When the (110) surface of Ta2Ru3 (space group I4/mmm) (4.5 Å film) is calculated with r2SCAN meta-GGA, the E_surf is 2.34 J/m^2.
When a (100) slab of NiSi (space group Pmmn, no. 59) (7.4 Å thick film) is calculated with DFT (PBEsol), the E_surf is 1.83 J/m^2.
When the (11-20) surface of MgV4GaC2 (space group P-6m2) (7.3 Å film) is calculated with HSEsol (remark: doubtful: it includes the strain energy of another functional's geometry), the E_surf is 2.81 J/m^2.
When a (110) slab of Zr₂NbPd (space group P4/mmm, no. 123) (9.5 Å thick film) is calculated with r2SCAN+SOC (remark: doubtful: it includes the strain energy of another functional's geometry), the E_surf is 1.88 J/m^2.
When a (010) slab of Mg₂HgS₃ (space group Fdd2, no. 43) (12.1 Å thick film) is calculated with PET-OMat-S (machine-learned potential), the E_surf is 0.38 J/m^2.
We ran PBEsol+U on a (10-11) slab of SrTiO₃ (space group R-3, no. 148) (17.8 Å thick film) (remark: doubtful: it includes the strain energy of another functional's geometry) and found that its E_surf is 0.93 J/m^2.
We ran SCAN on a (10-10) slab of Ba₂SrS₃ (space group P-3m1, no. 164) (7.6 Å thick film) (remark: doubtful: it includes the strain energy of another functional's geometry) and found that its E_surf is 0.95 J/m^2.
We ran HISS on a (11-20) slab of Ta₂RuNiSi₂ (space group R3m, no. 160) (6.1 Å thick film) (remark: doubtful: it includes the strain energy of another functional's geometry) and found that its E_surf is 2.85 J/m^2.
We ran MACE-MPA-0 (machine-learned potential) on a (10-11) slab of LiCo₆Ge₆ (space group P6/mmm, no. 191) (3.7 Å thick film) and found that its E_surf is 1.33 J/m^2.
When a (100) slab of FeIrPt₆ (space group I4/mmm, no. 139) (5.8 Å thick film) is calculated with r2SCAN meta-GGA, the E_surf is 2.35 J/m^2.
We ran DFT (PBEsol) on a (100) slab of ZrSe₂ (space group Pca2₁, no. 29) (6.7 Å thick film) and found that its E_surf is 0.84 J/m^2.
When a (100) slab of ordered InP₀.₅Sb₀.₅ (space group C2, no. 5) (17.5 Å thick film) is calculated with DFT-LDA (remark: doubtful: it includes the strain energy of another functional's geometry), the E_surf is 0.64 J/m^2.
We ran DFT-LDA on the (111) surface of vacancy-ordered double perovskite K2TiCl6 (space group Fm-3m) (22.5 Å film) (remark: doubtful: it includes the strain energy of another functional's geometry) and found that its E_surf is 0.10 J/m^2.
When a (0001) slab of Mg₂PtAl (space group P6₃/mmc, no. 194) (12.9 Å thick film) is calculated with r2SCAN meta-GGA, the E_surf is 0.91 J/m^2.
When a (11-20) slab of HfTi₂C₂ (space group R-3m, no. 166) (7.9 Å thick film) is calculated with r2SCAN+SOC (remark: doubtful: it includes the strain energy of another functional's geometry), the E_surf is 2.93 J/m^2.
We ran DFT-LDA on a (101) slab of ScZr₄Cu (space group P4/mmm, no. 123) (12.3 Å thick film) (remark: doubtful: it includes the strain energy of another functional's geometry) and found that its E_surf is 1.91 J/m^2.
We ran SevenNet-0 (machine-learned potential) on the (110) surface of TiIrO4 (space group I41md) (6.9 Å film) and found that its E_surf is 0.84 J/m^2.
We ran PET-OMat-S (machine-learned potential) on a (110) slab of TaCu₅ (space group P4/mmm, no. 123) (5.7 Å thick film) and found that its E_surf is 1.77 J/m^2.
When the (110) surface of Ti2Ni2AlBi (space group I-42d) (8.3 Å film) is calculated with DFT (PBEsol), the E_surf is 1.86 J/m^2.
When the (001) surface of AuCu2 (space group I41/amd) (11.5 Å film) is calculated with optB86b-vdW (remark: doubtful: it includes the strain energy of another functional's geometry), the E_surf is 1.33 J/m^2.
When a (110) slab of Mg₃Y₄Ru₂ (space group P2/m, no. 10) (6.8 Å thick film) is calculated with AM05 (remark: doubtful: it includes the strain energy of another functional's geometry), the E_surf is 1.27 J/m^2.
We ran r2SCAN+SOC on a (10-10) slab of Zr₂Si (space group P-62m, no. 189) (6.3 Å thick film) (remark: doubtful: it includes the strain energy of another functional's geometry) and found that its E_surf is 2.13 J/m^2.
When a (11-20) slab of Ag₂GaAl₄ (space group R-3m, no. 166) (7.5 Å thick film) is calculated with MS-PBEl (remark: doubtful: it includes the strain energy of another functional's geometry), the E_surf is 0.89 J/m^2.
When the (101) surface of Ba3Lu2O6 (space group I4/mmm) (12.6 Å film) is calculated with MACE-MPA-0+D3(BJ) (machine-learned potential), the E_surf is 0.87 J/m^2.